compound	symmetry	method	La 5d orbital occupancy per atom	occupied La 5d band center relative to the Fermi level [eV]	La 4f orbital occupancy per atom	occupied La 4f band center relative to the Fermi level [eV]	Cu 3d orbital occupancy per atom	occupied Cu 3d band center relative to the Fermi level [eV]
monoclinic Sn3CuLa2	Cm, monoclinic	DFT (r2SCAN)	2.3	-2.04	0.1	-1.53	9.7	-3.16